First-principles data

| crystal | space group | system | functional | remark | result |
|---|---|---|---|---|---|
| Lu2AlGaB8 | Amm2 | - | vdW-DF-C09 | doubtful | density of states within about 0.4 eV of the Fermi energy 0.122 states/eV per atom |
| Li3PS2Se2 | Fmm2 | - | PET-OMAD-S (machine-learned potential) | - | lowest q = 0 optical phonon frequency ν_opt (minus sign if imaginary) 61.99 cm^-1 |
| CaF2 | - | thin film exposing the (010) face, around 8 Å in thickness | PBE0@PBE | - | theoretical band gap E_g 8.72 eV |
| half-Heusler ZrPdSn | - | Al_Sn, sublattice concentration 1/8 | PET-OMAD-S (machine-learned potential) | - | substitution energy 0.63 eV |